First-principles data

Crystal	System	Functional	Remark	Result
α-cristobalite SiO2(101) with 4.9 single silanols per nm²	reaction O-SiMe(NMe2)2* + H2O → O-SiMe(NMe2)(OH)* + HNMe2 (co-reactant's ligand exchange; following O-H* + SiMe(NMe2)3 → O-SiMe(NMe2)2* + HNMe2; the grafted Si is bonded to one O of the surface), 1.63 nm² cell	HSE06-D3(BJ)//r2SCAN+rVV10	not checked against measurements	initial-state adsorption energy ΔE_ads (negative if energetically favourable) -0.74 eV; ΔE from infinitely separated reactants to infinitely separated products -0.16 eV; reaction energy from separated reactants to separated products at the most favorable site found -0.57 eV
bare silicon (100) surface with p(2×2) buckled dimers	reaction Si(OEt)4 → Si(OEt)3* + OEt* (dissociative adsorption), 1.18 nm² cell	RPBE//r2SCAN+rVV10	not checked against measurements	initial-state adsorption energy ΔE_ads (negative if energetically favourable) 0.22 eV; reaction energy relative to the separated reactants -0.65 eV; reaction energy referenced to the separated reactants, for the most favorable site found -0.74 eV
clean GaAs (110)	reaction NH2N(CH3)2(g) → NH2* + N(CH3)2* (dissociative adsorption; NH2 goes to the As atom and N(CH3)2 to the Ga atom) at two bonded surface atoms (bare Ga and bare As), 1.35 nm² cell	r2SCAN+rVV10	not checked against measurements	binding energy before reaction (negative if bound) -1.47 eV; reaction energy relative to the separated reactants -1.28 eV
CuCl(110)	ligand transfer Cl* + CH3COOH → CH3COO* + HCl, which hands CH3COO to a top Cu atom (originally bonded to 3 Cl), 1.60 nm² cell	HSE06-D3(BJ)//r2SCAN+rVV10	not checked against measurements; the whole slab distorted, so it may not be the real surface	initial-state adsorption energy E_ads (negative values indicate binding) -0.72 eV; reaction energy from the separated reactants to the separated products, in the surface's lowest form found 0.79 eV
AlN(10-10) passivated with one NH2 group per top-layer Al and one H atom per top-layer N	reaction N-H* + Ti(NMe2)4 → N-Ti(NMe2)3* + HNMe2 (first ligand exchange), 0.93 nm² cell	HSE06-D3(BJ)//r2SCAN+rVV10	not checked against measurements	initial-state adsorption energy ΔE_ads (negative if energetically favourable) -0.97 eV; reaction energy from separated reactants to separated products at the most favorable site found -0.64 eV
bare GaN(10-10)	reaction MeOH → OMe* + H* (dissociative adsorption), 0.99 nm² cell	HSE06-D3(BJ)//r2SCAN+rVV10	not checked against measurements	binding energy before reaction (negative if bound) -1.18 eV; reaction energy relative to the separated reactants -2.12 eV; reaction energy for the lowest-energy site found, from separated reactants to product -2.42 eV
β-Si3N4(0001) with 6.0 F and 6.0 NH per nm²	etch step (*N)SiF3 + COF2(g) → *N(COF) + SiF4(g) (COF2 breaking the last Si-N back bond; once the site has reacted with 2 HF), 1.50 nm² cell	HSE06-D3(BJ)//r2SCAN+rVV10	not checked against measurements	binding energy of the reactant to the surface (negative if bound) -0.33 eV; relative energy of the separated products (separated reactants = 0) -0.74 eV; reaction energy from separated reactants to separated products at the most favorable site found -0.97 eV; reaction energy from separated reactants to adsorbed products -1.05 eV
ScF3(100) at its fivefold site	ligand transfer F* + BBr3 → Br* + BFBr2, which hands Br to a top Sc atom (originally bonded to 5 F), 1.62 nm² cell	rev-vdW-DF2//r2SCAN+rVV10	not checked against measurements	initial-state adsorption energy E_ads (negative values indicate binding) -1.15 eV; ΔEr from isolated reactants to desorbed products -0.56 eV; reaction energy from the separated reactants to the adsorbed products, before desorption -1.69 eV; desorption energy of the product molecule 1.12 eV
fluorinated (110)-oriented rutile SnO2 with a surface fluorine concentration of 9.3 atoms nm⁻²	ligand transfer F* + Hhfac → hfac* + HF, which hands hfac to a top Sn atom (originally bonded to 5 O and 1 F), 1.29 nm² cell	HSE06-D3(BJ)//r2SCAN+rVV10	not checked against measurements; sensitive to the slab's thickness	initial-state adsorption energy E_ads (negative values indicate binding) -0.53 eV; reaction energy from the separated reactants to the adsorbed products, before desorption 0.17 eV; reaction energy from the separated reactants to the separated products, in the surface's lowest form found 0.39 eV
GaF3(01-12) at its fivefold site	ligand transfer F* + GeCl4 → Cl* + GeFCl3, which hands Cl to a top Ga atom (originally bonded to 5 F), 2.01 nm² cell	HSE06-D3(BJ)//r2SCAN+rVV10	not checked against measurements	initial-state adsorption energy E_ads (negative values indicate binding) -0.68 eV; reaction energy from the separated reactants to the adsorbed products, before desorption -0.59 eV
2×1-reconstructed Ge(100) with OH and H sharing each dimer and no alternation of the OH side along the row	reaction O-H* + MgCp2 → O-Mg(C5H5)* + CpH (first ligand exchange), 1.28 nm² cell	ωB97M-V//r2SCAN+rVV10	not checked against measurements	binding energy before reaction (negative if bound) -1.15 eV; reaction energy after desorption of the gaseous product, relative to the separated reactants -0.61 eV; reaction energy at the most stable site found, from separated reactants to separated products -0.74 eV; reaction energy from separated reactants to adsorbed products, before desorption -1.00 eV; desorption energy E_des (gaseous product) 0.39 eV
amorphous Ta2O5 with 4.7 × 10¹⁴ OH groups/cm²	reaction O-AlMe2* + H2O → O-AlMe(OH)* + CH4 (co-reactant's ligand exchange; following O-H* + AlMe3 → O-AlMe2* + CH4; the grafted Al is bonded to one O and one OH of the surface), 1.27 nm² cell	HSE06-D3(BJ)//r2SCAN+rVV10	not checked against measurements; one patch of a glass that a learned potential made	initial-state adsorption energy ΔE_ads (negative if energetically favourable) -0.86 eV; ΔE from infinitely separated reactants to infinitely separated products -1.32 eV; reaction energy from separated reactants to separated products at the most favorable site found -1.39 eV; reaction energy from isolated reactants to adsorbed products (before desorption) -1.50 eV; desorption energy of the gaseous byproduct 0.18 eV
bare Ni(111)	reaction Ti(NMe2)4 → Ti(NMe2)3* + NMe2* (dissociative adsorption), 0.83 nm² cell	rev-vdW-DF2//r2SCAN+rVV10	not checked against measurements	binding energy before reaction (negative if bound) -1.94 eV; reaction energy relative to the separated reactants -1.90 eV; reaction energy for the lowest-energy site found, from separated reactants to product -2.03 eV
bare wurtzite ZnO(10-10)	reaction SiH2Cl2 → SiH2Cl* + Cl* (dissociative adsorption), 1.34 nm² cell	RPBE//r2SCAN+rVV10	not checked against measurements; includes a rearrangement of the surface	initial-state adsorption energy ΔE_ads (negative if energetically favourable) -1.56 eV
(110)-oriented MgF2 surface	ligand transfer F* + AlCl(CH3)2 → CH3* + AlFCl(CH3), which hands CH3 to a top Mg atom (originally bonded to 5 F), 1.58 nm² cell	rev-vdW-DF2//r2SCAN+rVV10	not checked against measurements	initial-state adsorption energy E_ads (negative values indicate binding) -1.68 eV; reaction energy from the separated reactants to the adsorbed products, before desorption -0.42 eV; reaction energy from the separated reactants to the separated products, in the surface's lowest form found 1.54 eV
bare TiN(100) surface	reaction GaMe3 → GaMe2* + Me* (dissociative adsorption), 1.16 nm² cell	rev-vdW-DF2//r2SCAN+rVV10	not checked against measurements; its electronic state is in doubt	binding energy before reaction (negative if bound) -1.21 eV; reaction energy relative to the separated reactants -0.51 eV
(0001) surface of α-Al2O3, hydroxylated with 15.3 bridging OH per nm²	reaction O-H* + GeMe4 → O-GeMe3* + CH4 (first ligand exchange), 1.37 nm² cell	rev-vdW-DF2//r2SCAN+rVV10	not checked against measurements	initial-state adsorption energy ΔE_ads (negative if energetically favourable) -0.40 eV; ΔE from infinitely separated reactants to infinitely separated products 0.69 eV; reaction energy from separated reactants to separated products at the most favorable site found -0.62 eV; reaction energy from isolated reactants to adsorbed products (before desorption) 0.48 eV; desorption energy of the gaseous byproduct 0.20 eV
bare Al(111) surface	reaction WF6 → WF5* + F* (dissociative adsorption), 1.10 nm² cell	rev-vdW-DF2//r2SCAN+rVV10	not checked against measurements	binding energy before reaction (negative if bound) -1.23 eV; reaction energy relative to the separated reactants -1.48 eV
bare Pt(111) surface	reaction SiCl4 → SiCl3* + Cl* (dissociative adsorption), 1.07 nm² cell	r2SCAN+rVV10	not checked against measurements; its electronic state is in doubt	binding energy before reaction (negative if bound) -0.67 eV; reaction energy relative to the separated reactants -1.69 eV; reaction energy for the lowest-energy site found, from separated reactants to product -1.83 eV
mono-H diamond(100)-(2×1), one H per dimer atom	etch step H(g) → H (on its neighbour C), with the surface's C-C parted (the first reaction of H• near the C-C back bond of (*C)2(*CH)CH), 1.01 nm² cell	ωB97M-V//r2SCAN+rVV10	not checked against measurements	initial-state adsorption energy E_ads (negative values indicate binding) 0.05 eV; reaction energy from the separated reactants to the product 0.78 eV
Si0.5Ge0.5(100)-(2×1) with its dimer atoms each bearing one Cl	etch step H(g) → H (on the site's own Ge), with the surface's Ge-Si and Ge-Cl parted, and Si-Cl formed (the first reaction of H• near the Ge-Si back bond of (*Si)GeCl3; once the site has reacted with 2 Cl2), at a site where one Ge atom starts bonded to Cl at 2.17, Cl at 2.17, Cl at 2.17, Si at 2.52 Å, 1.22 nm² cell	rev-vdW-DF2//r2SCAN+rVV10	not checked against measurements; includes the strain of a crowded layer; one random arrangement of the alloy	initial-state adsorption energy E_ads (negative values indicate binding) -0.06 eV
bare tetragonal W2N(001), of the β-Mo2N type	etch step HF(g) → F (on 1 W) + H (on 1 N) (HF splitting its H-F bond, starting over W and N), 1.46 nm² cell	rev-vdW-DF2//r2SCAN+rVV10	not checked against measurements; its electronic state is in doubt; the surface is metastable, as it has a lower form	initial-state adsorption energy E_ads (negative values indicate binding) -0.46 eV; reaction energy from the separated reactants to the product -1.55 eV
H-terminated 3C-SiC(001)-(2×1)	reaction Al(CH3)3(g) + H* → Al(CH3)2* + CH4(g) (exchange with a surface group; the two bonds swap partners) at a surface Si atom, 1.52 nm² cell	HSE06-D3(BJ)//r2SCAN+rVV10	not checked against measurements	binding energy before reaction (negative if bound) -0.63 eV; reaction energy after desorption of the gaseous product, relative to the separated reactants -0.76 eV; reaction energy from separated reactants to adsorbed products, before desorption -0.95 eV; desorption energy E_des (gaseous product) 0.19 eV
bare Rh(111)	reaction NH3 → NH2* + H* (dissociative adsorption), 0.99 nm² cell	rev-vdW-DF2//r2SCAN+rVV10	not checked against measurements; its electronic state is in doubt; r2SCAN+rVV10's magnetism here may be an artefact	binding energy before reaction (negative if bound) -1.13 eV; reaction energy relative to the separated reactants -0.96 eV